Simulation summary

formula & system & theory & remark & result \\
\hline
gaseous SiMe2(OSiH3) & name: dimethyl(siloxo)silicon & binary-encounter-Bethe (BEB) theory on G0W0 levels//ωB97X-D3(BJ) & this method missed its lab check & peak value of the total electron ionisation cross-section Q$_{ion}$ 15.6 Å² \\
clean ZrN(100) surface & ordered monolayer of the phosphonic acid C4H11O3P (R-PO(OH)2 → RPO3H* + ½ H2, R = butyl) & rev-vdW-DF2 & not checked against measurements; a small difference, which magnifies errors & ΔE per added molecule (3.18 → 3.82 molecules/nm², ΔE < 0 favorable) -3.9 eV; ΔE per added molecule (3.82 → 4.77 molecules/nm², ΔE < 0 favorable) -4.2 eV \\